{"formula": "cyclo[C(CHC)CHCHCHCHCH]* + O* → cyclo[C(CC)CHCHCHCHCH]* + OH* on Ru(101̄5)", "xc": "r2SCAN+rVV10//rev-vdW-DF2", "remark": "not checked against measurements", "ΔrE for separately adsorbed species [eV]": 0.36}